Relaxed structures from a DFT study of these cases:
- tricarbonyl(trimethylenemethane)ruthenium adsorbed on a full inhibitor layer of CF3C2H4SH (bound by CF3C2H4SH → C3H4SF3* + ½ H2; 5.6 per nm²) on bare TiN(100)
- the reaction [C3H4F3S]* + Ru(tmm)(CO)3 → [C3H4F3S]Ru(tmm)(CO)2* + CO (Ru(tmm)(CO)3 = tricarbonyl(trimethylenemethane)ruthenium) at a full inhibitor layer of CF3C2H4SH (bound by CF3C2H4SH → C3H4SF3* + ½ H2; 5.6 per nm²) on bare TiN(100)
- the reaction Ru(tmm)(CO)3 → Ru(tmm)(CO)2* + CO* (Ru(tmm)(CO)3 = tricarbonyl(trimethylenemethane)ruthenium) at a full inhibitor layer of CF3C2H4SH (bound by CF3C2H4SH → C3H4SF3* + ½ H2; 5.6 per nm²) on bare TiN(100)
- tricarbonyl(trimethylenemethane)ruthenium adsorbed on a full inhibitor layer of CF3C2H4SH (bound by CF3C2H4SH → C3H4SF3* + ½ H2; 5.6 per nm²), less one molecule per cell, on bare TiN(100)
- the reaction Ru(tmm)(CO)3 → Ru(tmm)(CO)2* + CO* (Ru(tmm)(CO)3 = tricarbonyl(trimethylenemethane)ruthenium) at a full inhibitor layer of CF3C2H4SH (bound by CF3C2H4SH → C3H4SF3* + ½ H2; 5.6 per nm²), less one molecule per cell, on bare TiN(100)
- the reaction [C3H4F3S]* + Ru(tmm)(CO)3 → [C3H4F3S]Ru(tmm)(CO)2* + CO (Ru(tmm)(CO)3 = tricarbonyl(trimethylenemethane)ruthenium) at a full inhibitor layer of CF3C2H4SH (bound by CF3C2H4SH → C3H4SF3* + ½ H2; 5.6 per nm²), less one molecule per cell, on bare TiN(100)

They can include metastable forms and reference structures, such as a clean host or a free molecule. Learned potentials proposed many of the starting structures, and made any amorphous part.

A slab (C37F30H46N80O3RuS10Ti80), relaxed in r2SCAN+rVV10 with the first 80 atoms held:
287
Lattice="13.3585 0 0 0 13.3585 0 0 0 32.5" pbc="T T F"
N 0 0 6
N 6.679 0 6
Ti 4.676 0.668 6
Ti 11.355 0.668 6
N 2.672 1.336 6
N 9.351 1.336 6
Ti 0.668 2.004 6
Ti 7.347 2.004 6
N 5.343 2.672 6
N 12.023 2.672 6
Ti 3.34 3.34 6
Ti 10.019 3.34 6
N 1.336 4.008 6
N 8.015 4.008 6
Ti 6.011 4.676 6
Ti 12.691 4.676 6
N 4.008 5.343 6
N 10.687 5.343 6
Ti 2.004 6.011 6
Ti 8.683 6.011 6
N 0 6.679 6
N 6.679 6.679 6
Ti 4.676 7.347 6
Ti 11.355 7.347 6
N 2.672 8.015 6
N 9.351 8.015 6
Ti 0.668 8.683 6
Ti 7.347 8.683 6
N 5.343 9.351 6
N 12.023 9.351 6
Ti 3.34 10.019 6
Ti 10.019 10.019 6
N 1.336 10.687 6
N 8.015 10.687 6
Ti 6.011 11.355 6
Ti 12.691 11.355 6
N 4.008 12.023 6
N 10.687 12.023 6
Ti 2.004 12.691 6
Ti 8.683 12.691 6
Ti 0 0 8.112
Ti 6.679 0 8.112
N 4.676 0.668 8.112
N 11.355 0.668 8.112
Ti 2.672 1.336 8.112
Ti 9.351 1.336 8.112
N 0.668 2.004 8.112
N 7.347 2.004 8.112
Ti 5.343 2.672 8.112
Ti 12.023 2.672 8.112
N 3.34 3.34 8.112
N 10.019 3.34 8.112
Ti 1.336 4.008 8.112
Ti 8.015 4.008 8.112
N 6.011 4.676 8.112
N 12.691 4.676 8.112
Ti 4.008 5.343 8.112
Ti 10.687 5.343 8.112
N 2.004 6.011 8.112
N 8.683 6.011 8.112
Ti 0 6.679 8.112
Ti 6.679 6.679 8.112
N 4.676 7.347 8.112
N 11.355 7.347 8.112
Ti 2.672 8.015 8.112
Ti 9.351 8.015 8.112
N 0.668 8.683 8.112
N 7.347 8.683 8.112
Ti 5.343 9.351 8.112
Ti 12.023 9.351 8.112
N 3.34 10.019 8.112
N 10.019 10.019 8.112
Ti 1.336 10.687 8.112
Ti 8.015 10.687 8.112
N 6.011 11.355 8.112
N 12.691 11.355 8.112
Ti 4.008 12.023 8.112
Ti 10.687 12.023 8.112
N 2.004 12.691 8.112
N 8.683 12.691 8.112
Ti 4.669 0.682 10.236
Ti 11.361 0.657 10.224
Ti 0.662 2.018 10.236
Ti 7.353 1.993 10.224
Ti 3.346 3.329 10.224
Ti 10.013 3.353 10.236
Ti 6.005 4.689 10.236
Ti 12.697 4.664 10.224
Ti 1.998 6.025 10.236
Ti 8.689 6 10.223
Ti 4.681 7.336 10.224
Ti 11.349 7.361 10.236
Ti 0.674 8.672 10.223
Ti 7.341 8.697 10.236
Ti 3.333 10.033 10.236
Ti 10.025 10.008 10.223
Ti 6.017 11.344 10.224
Ti 12.684 11.369 10.236
Ti 2.01 12.68 10.223
Ti 8.677 12.704 10.236
N 0.009 0.007 10.269
N 2.662 1.333 10.266
N 9.36 1.342 10.269
N 5.352 2.678 10.269
N 12.013 2.668 10.266
N 1.345 4.014 10.269
N 8.006 4.004 10.266
N 3.998 5.34 10.266
N 10.696 5.35 10.268
N 6.688 6.686 10.268
N 13.349 6.676 10.265
N 2.681 8.022 10.268
N 9.341 8.012 10.265
N 5.334 9.348 10.266
N 12.032 9.358 10.268
N 1.326 10.684 10.265
N 8.024 10.693 10.269
N 4.017 12.029 10.269
N 10.677 12.02 10.266
N 6.67 13.355 10.266
N 11.384 0.609 12.257
N 4.641 0.733 12.294
N 7.377 1.945 12.257
N 0.633 2.069 12.294
N 3.369 3.281 12.257
N 9.984 3.405 12.294
N 12.72 4.617 12.258
N 5.977 4.741 12.294
N 8.713 5.952 12.256
N 1.969 6.077 12.294
N 4.705 7.288 12.258
N 11.32 7.413 12.293
N 0.697 8.624 12.256
N 7.312 8.749 12.294
N 10.048 9.96 12.257
N 3.305 10.085 12.293
N 6.041 11.296 12.257
N 12.656 11.421 12.294
N 2.033 12.632 12.257
N 8.648 12.756 12.294
Ti 0.026 0.01 12.371
Ti 2.651 1.323 12.373
Ti 9.377 1.345 12.371
Ti 5.369 2.681 12.372
Ti 12.002 2.659 12.374
Ti 1.362 4.017 12.372
Ti 7.994 3.994 12.374
Ti 3.987 5.33 12.374
Ti 10.713 5.353 12.371
Ti 6.705 6.688 12.371
Ti 13.338 6.666 12.373
Ti 2.697 8.024 12.371
Ti 9.33 8.002 12.373
Ti 5.322 9.338 12.373
Ti 12.048 9.36 12.371
Ti 1.315 10.674 12.373
Ti 8.041 10.696 12.372
Ti 4.033 12.032 12.372
Ti 10.666 12.009 12.374
Ti 6.659 13.345 12.374
S 1.493 0.445 14.513
S 10.843 1.782 14.513
S 6.834 3.116 14.514
S 2.826 4.453 14.514
S 12.177 5.79 14.514
S 8.17 7.123 14.51
S 4.159 8.461 14.513
S 0.157 9.795 14.51
S 9.506 11.13 14.515
S 5.499 12.467 14.514
H 4.177 1.018 15.169
H 0.174 2.358 15.168
H 9.522 3.693 15.167
H 5.512 5.026 15.168
H 1.505 6.364 15.168
H 10.855 7.701 15.168
H 6.852 9.038 15.156
H 2.832 10.369 15.164
H 12.197 11.708 15.162
H 8.183 13.039 15.17
C 4.899 0.374 15.677
C 0.894 1.711 15.677
C 10.243 3.048 15.675
C 6.234 4.382 15.677
C 2.226 5.719 15.677
C 11.577 7.057 15.677
C 7.566 8.388 15.67
C 3.556 9.727 15.674
C 12.917 11.062 15.671
C 8.906 12.395 15.678
H 5.755 0.979 15.963
H 1.751 2.314 15.965
H 11.1 3.653 15.962
H 7.09 4.986 15.963
H 3.082 6.323 15.964
H 12.433 7.662 15.963
H 8.423 8.988 15.966
H 4.41 10.334 15.959
H 0.416 11.665 15.958
H 9.762 13.002 15.962
H 5.991 7.213 16.541
H 12.691 0.528 16.558
H 8.684 1.864 16.56
H 4.675 3.199 16.563
H 0.666 4.535 16.561
H 10.018 5.871 16.56
H 1.998 8.544 16.561
H 11.356 9.881 16.555
H 7.351 11.211 16.569
H 3.341 12.549 16.563
C 0.252 1.021 16.872
C 9.604 2.359 16.872
C 5.595 3.693 16.874
C 1.586 5.03 16.873
C 10.937 6.366 16.873
C 6.913 7.699 16.859
C 2.918 9.038 16.872
C 12.276 10.374 16.867
C 8.27 11.708 16.878
C 4.261 13.043 16.874
H 0.912 0.266 17.304
H 10.264 1.605 17.304
H 6.255 2.939 17.306
H 2.246 4.276 17.306
H 11.598 5.612 17.304
H 7.566 6.939 17.292
H 3.578 8.284 17.303
H 12.935 9.619 17.3
H 8.931 10.957 17.314
H 4.922 12.289 17.305
F 7.241 0.386 17.496
F 3.233 1.717 17.507
F 12.581 3.052 17.503
F 8.574 4.391 17.5
F 4.565 5.725 17.504
F 0.554 7.062 17.501
F 9.909 8.398 17.507
F 5.889 9.733 17.492
F 1.894 11.073 17.502
F 11.249 12.407 17.499
C 3.894 0.629 17.99
C 13.242 1.965 17.987
C 9.235 3.304 17.986
C 5.227 4.638 17.988
C 1.216 5.975 17.987
C 10.566 7.308 17.989
C 6.554 8.647 17.972
C 2.55 9.983 17.987
C 11.908 11.319 17.981
C 7.9 12.658 17.988
F 7.62 9.118 18.629
F 4.954 1.1 18.66
F 0.941 2.436 18.659
F 10.293 3.777 18.657
F 6.287 5.112 18.658
F 2.275 6.449 18.657
F 11.623 7.776 18.668
F 3.61 10.451 18.66
F 12.965 11.788 18.657
F 8.959 13.134 18.656
F 3.08 0.047 18.881
F 12.425 1.382 18.876
F 8.419 2.724 18.877
F 4.413 4.057 18.88
F 0.401 5.394 18.878
F 9.746 6.722 18.873
F 5.747 8.069 18.875
F 1.732 9.404 18.876
F 11.09 10.735 18.869
F 7.083 12.084 18.88
H 10.553 9.302 20.998
H 9.039 8.267 21.101
C 8.693 10.406 21.203
C 9.506 9.23 21.263
H 10.388 11.756 21.321
H 6.859 9.303 21.562
C 9.346 11.62 21.581
C 7.367 10.247 21.717
H 8.754 12.523 21.668
H 6.734 11.121 21.805
Ru 9.008 10.154 23.242
C 10.786 10.179 23.943
C 8.44 8.551 24.115
O 11.869 10.204 24.31
C 8.247 11.38 24.497
O 8.087 7.574 24.593
O 7.772 12.137 25.21

A slab (C37F30H46N80O3RuS10Ti80), relaxed in r2SCAN+rVV10 with the first 80 atoms held:
287
Lattice="13.3585 0 0 0 13.3585 0 0 0 32.5" pbc="T T F"
N 0 0 6
N 6.679 0 6
Ti 4.676 0.668 6
Ti 11.355 0.668 6
N 2.672 1.336 6
N 9.351 1.336 6
Ti 0.668 2.004 6
Ti 7.347 2.004 6
N 5.343 2.672 6
N 12.023 2.672 6
Ti 3.34 3.34 6
Ti 10.019 3.34 6
N 1.336 4.008 6
N 8.015 4.008 6
Ti 6.011 4.676 6
Ti 12.691 4.676 6
N 4.008 5.343 6
N 10.687 5.343 6
Ti 2.004 6.011 6
Ti 8.683 6.011 6
N 0 6.679 6
N 6.679 6.679 6
Ti 4.676 7.347 6
Ti 11.355 7.347 6
N 2.672 8.015 6
N 9.351 8.015 6
Ti 0.668 8.683 6
Ti 7.347 8.683 6
N 5.343 9.351 6
N 12.023 9.351 6
Ti 3.34 10.019 6
Ti 10.019 10.019 6
N 1.336 10.687 6
N 8.015 10.687 6
Ti 6.011 11.355 6
Ti 12.691 11.355 6
N 4.008 12.023 6
N 10.687 12.023 6
Ti 2.004 12.691 6
Ti 8.683 12.691 6
Ti 0 0 8.112
Ti 6.679 0 8.112
N 4.676 0.668 8.112
N 11.355 0.668 8.112
Ti 2.672 1.336 8.112
Ti 9.351 1.336 8.112
N 0.668 2.004 8.112
N 7.347 2.004 8.112
Ti 5.343 2.672 8.112
Ti 12.023 2.672 8.112
N 3.34 3.34 8.112
N 10.019 3.34 8.112
Ti 1.336 4.008 8.112
Ti 8.015 4.008 8.112
N 6.011 4.676 8.112
N 12.691 4.676 8.112
Ti 4.008 5.343 8.112
Ti 10.687 5.343 8.112
N 2.004 6.011 8.112
N 8.683 6.011 8.112
Ti 0 6.679 8.112
Ti 6.679 6.679 8.112
N 4.676 7.347 8.112
N 11.355 7.347 8.112
Ti 2.672 8.015 8.112
Ti 9.351 8.015 8.112
N 0.668 8.683 8.112
N 7.347 8.683 8.112
Ti 5.343 9.351 8.112
Ti 12.023 9.351 8.112
N 3.34 10.019 8.112
N 10.019 10.019 8.112
Ti 1.336 10.687 8.112
Ti 8.015 10.687 8.112
N 6.011 11.355 8.112
N 12.691 11.355 8.112
Ti 4.008 12.023 8.112
Ti 10.687 12.023 8.112
N 2.004 12.691 8.112
N 8.683 12.691 8.112
Ti 4.669 0.682 10.235
Ti 11.36 0.657 10.223
Ti 0.661 2.018 10.235
Ti 7.353 1.993 10.223
Ti 3.345 3.329 10.223
Ti 10.013 3.353 10.235
Ti 6.005 4.689 10.235
Ti 12.696 4.664 10.223
Ti 1.997 6.025 10.235
Ti 8.689 6 10.223
Ti 4.681 7.336 10.223
Ti 11.349 7.361 10.235
Ti 0.674 8.672 10.223
Ti 7.341 8.697 10.235
Ti 3.333 10.033 10.235
Ti 10.025 10.007 10.222
Ti 6.017 11.344 10.223
Ti 12.684 11.368 10.235
Ti 2.01 12.679 10.223
Ti 8.677 12.704 10.235
N 0.009 0.006 10.268
N 2.662 1.333 10.266
N 9.36 1.342 10.269
N 5.352 2.678 10.269
N 12.013 2.668 10.266
N 1.345 4.014 10.269
N 8.006 4.004 10.266
N 3.998 5.34 10.266
N 10.696 5.35 10.269
N 6.688 6.686 10.269
N 13.349 6.676 10.266
N 2.681 8.022 10.269
N 9.342 8.012 10.266
N 5.334 9.348 10.266
N 12.032 9.357 10.269
N 1.326 10.683 10.266
N 8.024 10.693 10.268
N 4.016 12.029 10.268
N 10.677 12.019 10.266
N 6.67 13.355 10.266
N 11.384 0.609 12.257
N 4.64 0.734 12.292
N 7.376 1.945 12.257
N 0.633 2.07 12.293
N 3.369 3.281 12.257
N 9.984 3.406 12.293
N 12.72 4.616 12.257
N 5.976 4.742 12.293
N 8.712 5.952 12.257
N 1.969 6.078 12.293
N 4.705 7.288 12.257
N 11.32 7.413 12.293
N 0.697 8.624 12.258
N 7.312 8.749 12.293
N 10.048 9.959 12.256
N 3.305 10.085 12.293
N 6.041 11.296 12.257
N 12.655 11.421 12.293
N 2.033 12.631 12.257
N 8.648 12.757 12.293
Ti 0.025 0.01 12.372
Ti 2.651 1.323 12.374
Ti 9.376 1.345 12.373
Ti 5.369 2.681 12.373
Ti 12.001 2.659 12.375
Ti 1.361 4.017 12.372
Ti 7.994 3.995 12.375
Ti 3.986 5.331 12.374
Ti 10.712 5.353 12.373
Ti 6.705 6.689 12.373
Ti 13.337 6.666 12.375
Ti 2.697 8.025 12.373
Ti 9.33 8.002 12.374
Ti 5.322 9.338 12.375
Ti 12.048 9.361 12.372
Ti 1.314 10.674 12.375
Ti 8.04 10.696 12.372
Ti 4.033 12.032 12.372
Ti 10.666 12.01 12.373
Ti 6.658 13.346 12.374
S 1.492 0.445 14.51
S 10.84 1.778 14.514
S 6.833 3.116 14.512
S 2.828 4.453 14.512
S 12.179 5.788 14.513
S 8.17 7.123 14.513
S 4.163 8.46 14.513
S 0.155 9.798 14.514
S 9.506 11.128 14.508
S 5.494 12.468 14.512
H 4.171 1.018 15.169
H 0.177 2.359 15.165
H 9.52 3.687 15.171
H 5.513 5.026 15.171
H 1.513 6.366 15.172
H 10.862 7.7 15.172
H 6.852 9.033 15.173
H 2.845 10.371 15.173
H 12.194 11.709 15.172
H 8.19 13.042 15.16
C 4.894 0.373 15.677
C 0.896 1.711 15.673
C 10.242 3.042 15.679
C 6.234 4.379 15.678
C 2.232 5.717 15.679
C 11.582 7.052 15.679
C 7.573 8.386 15.68
C 3.566 9.723 15.68
C 12.916 11.062 15.679
C 8.904 12.391 15.671
H 5.75 0.978 15.962
H 1.754 2.312 15.961
H 11.098 3.646 15.964
H 7.092 4.982 15.965
H 3.091 6.317 15.967
H 12.44 7.654 15.966
H 8.431 8.988 15.966
H 4.423 10.325 15.967
H 0.415 11.665 15.966
H 9.761 12.99 15.968
H 7.33 11.214 16.543
H 12.691 0.531 16.556
H 8.684 1.858 16.568
H 4.673 3.197 16.563
H 0.669 4.534 16.56
H 10.022 5.869 16.563
H 6.014 7.202 16.565
H 2.005 8.539 16.563
H 11.357 9.877 16.564
H 3.336 12.547 16.564
C 0.254 1.022 16.868
C 9.603 2.353 16.877
C 5.595 3.688 16.874
C 1.59 5.025 16.873
C 10.942 6.362 16.874
C 6.935 7.695 16.876
C 2.925 9.033 16.875
C 12.277 10.371 16.875
C 8.253 11.699 16.859
C 4.257 13.041 16.874
H 0.911 0.266 17.301
H 10.264 1.601 17.312
H 6.254 2.93 17.303
H 2.249 4.269 17.304
H 11.602 5.606 17.305
H 7.595 6.939 17.306
H 3.585 8.278 17.306
H 12.937 9.616 17.306
H 8.907 10.939 17.291
H 4.917 12.285 17.303
F 7.226 0.371 17.498
F 3.231 1.714 17.509
F 12.584 3.054 17.501
F 8.577 4.39 17.498
F 4.572 5.72 17.512
F 0.562 7.056 17.509
F 9.914 8.393 17.508
F 5.904 9.724 17.511
F 1.893 11.062 17.508
F 11.25 12.403 17.511
C 3.891 0.625 17.991
C 13.246 1.967 17.983
C 9.235 3.303 17.988
C 5.231 4.63 17.992
C 1.224 5.968 17.991
C 10.576 7.305 17.991
C 6.569 8.638 17.993
C 2.558 9.977 17.991
C 11.907 11.314 17.992
C 7.896 12.645 17.975
F 8.965 13.12 18.626
F 4.951 1.094 18.663
F 0.945 2.437 18.656
F 10.294 3.776 18.657
F 6.292 5.098 18.663
F 2.283 6.438 18.662
F 11.636 7.777 18.661
F 7.629 9.113 18.66
F 3.617 10.451 18.659
F 12.964 11.781 18.67
F 3.075 0.043 18.881
F 12.43 1.383 18.873
F 8.417 2.727 18.879
F 4.416 4.048 18.882
F 0.408 5.385 18.88
F 9.762 6.723 18.882
F 5.759 8.054 18.886
F 1.746 9.393 18.883
F 11.088 10.728 18.878
F 7.096 12.065 18.881
H 10.409 12.268 21.12
H 11.906 13.332 21.067
C 10.019 1.042 21.198
C 10.851 13.241 21.293
H 11.686 2.423 21.37
H 8.193 13.269 21.498
C 10.637 2.27 21.593
C 8.679 0.863 21.666
H 8.028 1.727 21.727
H 10.028 3.164 21.652
Ru 10.264 0.806 23.249
C 12.014 0.867 24.019
C 9.687 12.553 24.104
O 13.078 0.911 24.438
C 9.428 2.024 24.465
O 9.332 11.573 24.573
O 8.91 2.772 25.158

A slab (C34F27H42N80O3RuS9Ti80), relaxed in r2SCAN+rVV10 with the first 80 atoms held:
276
Lattice="13.3585 0 0 0 13.3585 0 0 0 30" pbc="T T F"
N 0 0 6
N 6.679 0 6
Ti 4.676 0.668 6
Ti 11.355 0.668 6
N 2.672 1.336 6
N 9.351 1.336 6
Ti 0.668 2.004 6
Ti 7.347 2.004 6
N 5.343 2.672 6
N 12.023 2.672 6
Ti 3.34 3.34 6
Ti 10.019 3.34 6
N 1.336 4.008 6
N 8.015 4.008 6
Ti 6.011 4.676 6
Ti 12.691 4.676 6
N 4.008 5.343 6
N 10.687 5.343 6
Ti 2.004 6.011 6
Ti 8.683 6.011 6
N 0 6.679 6
N 6.679 6.679 6
Ti 4.676 7.347 6
Ti 11.355 7.347 6
N 2.672 8.015 6
N 9.351 8.015 6
Ti 0.668 8.683 6
Ti 7.347 8.683 6
N 5.343 9.351 6
N 12.023 9.351 6
Ti 3.34 10.019 6
Ti 10.019 10.019 6
N 1.336 10.687 6
N 8.015 10.687 6
Ti 6.011 11.355 6
Ti 12.691 11.355 6
N 4.008 12.023 6
N 10.687 12.023 6
Ti 2.004 12.691 6
Ti 8.683 12.691 6
Ti 0 0 8.112
Ti 6.679 0 8.112
N 4.676 0.668 8.112
N 11.355 0.668 8.112
Ti 2.672 1.336 8.112
Ti 9.351 1.336 8.112
N 0.668 2.004 8.112
N 7.347 2.004 8.112
Ti 5.343 2.672 8.112
Ti 12.023 2.672 8.112
N 3.34 3.34 8.112
N 10.019 3.34 8.112
Ti 1.336 4.008 8.112
Ti 8.015 4.008 8.112
N 6.011 4.676 8.112
N 12.691 4.676 8.112
Ti 4.008 5.343 8.112
Ti 10.687 5.343 8.112
N 2.004 6.011 8.112
N 8.683 6.011 8.112
Ti 0 6.679 8.112
Ti 6.679 6.679 8.112
N 4.676 7.347 8.112
N 11.355 7.347 8.112
Ti 2.672 8.015 8.112
Ti 9.351 8.015 8.112
N 0.668 8.683 8.112
N 7.347 8.683 8.112
Ti 5.343 9.351 8.112
Ti 12.023 9.351 8.112
N 3.34 10.019 8.112
N 10.019 10.019 8.112
Ti 1.336 10.687 8.112
Ti 8.015 10.687 8.112
N 6.011 11.355 8.112
N 12.691 11.355 8.112
Ti 4.008 12.023 8.112
Ti 10.687 12.023 8.112
N 2.004 12.691 8.112
N 8.683 12.691 8.112
Ti 4.668 0.68 10.234
Ti 11.365 0.665 10.235
Ti 0.659 2.017 10.232
Ti 7.349 1.99 10.224
Ti 3.333 3.326 10.232
Ti 10.003 3.334 10.22
Ti 5.999 4.686 10.232
Ti 12.701 4.653 10.239
N 10.689 5.346 10.241
Ti 2.016 6.022 10.218
Ti 8.669 6.005 10.211
N 13.355 6.678 10.24
Ti 4.69 7.342 10.22
Ti 11.343 7.371 10.228
Ti 0.682 8.691 10.21
Ti 7.353 8.695 10.242
Ti 3.338 10.036 10.232
Ti 10.027 10.003 10.229
Ti 6.02 11.341 10.224
Ti 12.68 11.361 10.24
Ti 2.007 12.679 10.225
Ti 8.68 12.704 10.238
N 0.007 0.005 10.273
N 2.66 1.332 10.268
N 9.359 1.337 10.269
N 5.347 2.678 10.268
N 12.013 2.671 10.268
N 1.34 4.015 10.265
N 7.999 4.002 10.26
N 4.001 5.339 10.264
N 6.685 6.687 10.268
N 2.687 8.025 10.26
N 9.345 8.009 10.271
N 5.34 9.348 10.268
N 12.032 9.355 10.273
N 1.329 10.688 10.266
N 8.028 10.692 10.273
N 4.017 12.029 10.269
N 10.679 12.02 10.27
N 6.67 13.353 10.267
Ti 10.689 5.345 12.231
N 8.699 5.949 12.238
Ti 13.353 6.672 12.231
N 0.709 8.629 12.236
N 11.381 0.613 12.285
N 4.638 0.73 12.294
N 7.372 1.946 12.262
N 0.629 2.074 12.293
N 3.369 3.282 12.28
N 9.969 3.401 12.263
N 5.974 4.744 12.286
N 1.983 6.082 12.251
N 4.706 7.292 12.251
N 7.32 8.744 12.307
N 10.056 9.947 12.272
N 3.31 10.081 12.298
N 6.044 11.295 12.255
N 12.659 11.415 12.304
N 2.033 12.63 12.255
N 8.648 12.759 12.287
Ti 0.021 0.006 12.375
Ti 2.651 1.319 12.373
Ti 9.384 1.355 12.369
Ti 5.357 2.68 12.371
Ti 12.007 2.681 12.381
Ti 1.346 4.015 12.369
Ti 7.974 3.987 12.364
N 12.687 4.681 12.43
Ti 3.976 5.336 12.358
Ti 6.716 6.691 12.376
N 11.357 7.344 12.388
Ti 2.711 8.037 12.359
Ti 9.346 7.993 12.392
Ti 5.326 9.334 12.378
Ti 12.049 9.345 12.381
Ti 1.311 10.669 12.377
Ti 8.046 10.691 12.374
Ti 4.031 12.027 12.371
Ti 10.671 12.011 12.38
Ti 6.659 13.345 12.373
S 1.498 0.406 14.52
S 10.86 1.906 14.531
S 6.778 3.126 14.509
S 2.67 4.512 14.505
S 8.238 7.098 14.52
S 4.159 8.42 14.523
S 0.156 9.744 14.508
S 9.51 11.188 14.518
S 5.494 12.443 14.514
H 1.409 6.549 14.687
H 9.641 3.948 14.994
H 5.535 5.114 15.096
H 8.223 13.15 15.104
H 4.152 0.965 15.207
H 0.129 2.246 15.222
H 7.056 9.092 15.196
H 2.844 10.327 15.209
H 12.212 11.659 15.176
C 1.754 5.791 15.403
F 12.307 6.684 15.392
H 0.092 4.41 15.522
C 10.277 3.277 15.581
C 6.16 4.405 15.647
C 8.927 12.503 15.637
C 4.896 0.332 15.697
C 0.901 1.647 15.71
C 7.709 8.376 15.703
C 3.552 9.66 15.709
C 12.893 10.976 15.691
H 11.148 3.836 15.915
H 9.793 13.101 15.914
H 5.745 0.951 15.971
H 1.737 2.294 15.966
H 7.029 4.941 16.025
H 8.608 8.898 16.028
H 4.41 10.247 16.026
H 0.391 11.548 16.039
C 0.587 5.16 16.144
H 2.435 6.286 16.09
H 8.546 2.315 16.405
H 4.466 3.289 16.387
C 12.886 6.155 16.506
H 11.265 9.799 16.471
H 6.048 7.293 16.561
H 1.955 8.489 16.557
H 7.321 11.405 16.553
H 3.375 12.475 16.611
H 12.789 0.397 16.663
C 9.499 2.708 16.76
C 5.374 3.752 16.774
C 12.183 10.264 16.833
C 8.265 11.865 16.848
C 0.33 0.948 16.934
C 6.998 7.725 16.88
C 2.89 8.949 16.883
C 4.292 12.986 16.905
H 0.917 4.664 17.059
H 10.042 1.89 17.234
F 11.907 5.594 17.225
F 0.011 7.19 17.225
H 5.965 2.984 17.277
F 8.865 4.928 17.343
F 4.27 5.787 17.308
H 7.606 6.933 17.317
H 3.535 8.168 17.29
H 12.804 9.477 17.263
H 8.893 11.088 17.286
H 4.974 12.244 17.324
H 1.041 0.243 17.369
F 7.33 0.591 17.467
F 5.99 9.768 17.521
F 11.249 12.336 17.49
F 3.234 1.637 17.556
F 12.417 2.836 17.553
O 10.226 7.791 17.565
F 1.884 10.97 17.596
C 9.197 3.709 17.849
C 4.957 4.729 17.839
C 3.929 0.569 18.024
C 13.289 1.906 18.023
C 6.694 8.701 17.982
C 2.546 9.866 18.026
C 11.813 11.193 17.958
C 7.955 12.843 17.951
F 0.964 2.601 18.534
F 6.002 5.252 18.496
F 8.16 3.3 18.602
F 7.806 9.207 18.551
F 9.045 13.288 18.596
F 4.992 1.066 18.671
F 10.228 3.917 18.679
F 4.146 4.167 18.743
C 10.289 7.603 18.698
F 3.619 10.305 18.697
F 12.863 11.568 18.702
F 10.915 10.633 18.79
F 1.74 9.252 18.913
F 7.141 12.301 18.868
F 3.148 13.327 18.937
F 12.683 1.279 19.038
F 5.963 8.146 18.956
H 12.475 5.573 19.716
H 13.123 7.938 19.911
C 11.91 5.681 20.633
Ru 10.411 7.347 20.572
C 8.844 6.256 20.737
O 7.931 5.576 20.841
C 12.539 8.001 20.82
C 9.585 9.016 21.027
H 11.523 4.766 21.063
O 9.122 10.019 21.319
H 12.657 8.908 21.399
C 12.193 6.787 21.494
C 11.296 6.938 22.596
H 10.901 6.05 23.073
H 11.379 7.82 23.219
